Calculated properties

At the r²SCAN level, Rh8Al (110) (space group I4/mmm) (film thickness 11.3 Å) shows a density of states within about 0.2 eV of the Fermi level of 1.357 states/eV per atom.
According to mBEEF, the (110) surface of V2Mo (space group I4/mmm) (8.5 Å film) has a density of states within about 0.2 eV of the Fermi level of 1.099 states/eV per atom.
At the vdW-DF3-opt1 level, Rh2ZnIn2 (space group P4/mbm) shows a density of states within about 0.2 eV of the Fermi level of 0.418 states/eV per atom.
At the HSE level, a (001)-oriented slab of Pd6NiAl2 (~12 Å thick ({110} of the parent tetragonal lattice), outermost Al replaced by In) shows a density of states within about 0.2 eV of the Fermi level of 0.338 states/eV per atom.
According to HSE, Mn2AlSi (110) (space group P4/mmm) (film thickness 6.1 Å) has a density of states within about 0.2 eV of the Fermi level of 0.269 states/eV per atom, a spin polarisation near the Fermi level of -28.44 % and a largest spin moment on one atom of 3.782 μB.
According to GGA-PBEsol, Hf6ZrTi2 (space group P6/mmm) has a density of states within about 0.2 eV of the Fermi level of 0.917 states/eV per atom.
At the r2SCAN+SOC level, CaPt3P (space group I4mm) shows a density of states within about 0.2 eV of the Fermi level of 0.553 states/eV per atom.
At the HSE level, MgZr2 (10-11) (space group C2/m) (film thickness 8.2 Å) shows a density of states within about 0.2 eV of the Fermi level of 0.957 states/eV per atom.